Computed values

the aqueous equilibrium [TeO(OH)2(H2O)2] + C6H8O7 ⇌ [Te(C6H6O7)(OH)2(H2O)] + 2 H2O (ligand, in any protonation state: citrate) was studied in PBE0-D3(BJ)/SMD//B3LYP-D4 with 12 explicit outer waters (remark: not checked against measurements, and ωB97M-V/SMD's mean absolute error on binding constants is 2.5 log units), where its log K at 25 °C equals 5.4.